DFT results

rev-vdW-DF2//r2SCAN+rVV10 gives the reaction Mo(NtBu)2(NMe2)2 → Mo(NtBu)(NMe2)2* + NtBu* (Mo(NtBu)2(NMe2)2 = bis(tert-butylimido)bis(dimethylamido)molybdenum) at a full inhibitor layer of ethanol (bound by EtOH → C2H5O* + ½ H2; 5.9 per nm²), less one molecule per cell, on bare molybdenum(110) (1.54 nm² cell) (remark: not checked against measurements; a product has no bond to the surface, and might desorb; the reference layer relaxed to a lower form) an adsorbed-product state energy with respect to the isolated reactants of 2.75 eV.
RPBE//rev-vdW-DF2 predicts that the reaction CH3C(CH2)C(CH3)CH3* → dmbd* + H* on Ru(10-11) (dmbd: 2,3-dimethylbutadiene) (remark: not checked against measurements) has a reaction energy at infinite separation of the adsorbed species of -0.58 eV.
rev-vdW-DF2//r2SCAN+rVV10 predicts that the reaction O-H* + Hf(MeCp)2Me(OMe) → O-Hf(MeCp)2Me* + MeOH (Hf(MeCp)2Me(OMe) = methoxo(methyl)bis(methylcyclopentadienyl)hafnium) at a full inhibitor layer of acetic acid (bound by AcOH + OH* → C2H3O2* + H2O; 3.4 per nm²) on amorphous SiO₂ with 4.1×10¹⁴ OH/cm² (1.45 nm² cell) (remark: not checked against measurements; a spectator ligand has slipped on or left its metal; one patch of a glass that a learned potential made; the slab has a lower form) has an adsorbed-product state energy with respect to the isolated reactants of 1.34 eV and a ΔE, separated reactants → separated products of 1.45 eV.